Crystal, Functional, Remark, Result
reaction Ti(CH3)(Cp)* → Ti(CH3)* + (Cp)* on Al-terminated Al3Ti(110), rev-vdW-DF2, the saddle has no imaginary mode on a rigid slab; a much lower path may exist; DFT didn't follow the whole path, r(Ti···C) of the scissile bond in the transition structure 4.16 Å; net charge on the adsorbate at the saddle point (Bader partitioning) -0.33 e; zero-point vibrational energy correction to the forward reaction barrier -0.10 eV
reaction Ti(CH3)2(Cp)* → Ti(CH3)2* + (Cp)* on Si-terminated C49-TiSi2(021) (axes a < c < b), rev-vdW-DF2, -, "r(Ti···C) of the scissile bond in the transition structure 3.14 Å; magnitude of the imaginary vibrational wavenumber at the saddle point, slab kept rigid 45 cm^-1; net charge on the adsorbate at the saddle point (Bader partitioning) -0.31 e; zero-point vibrational energy correction to the forward reaction barrier -0.08 eV"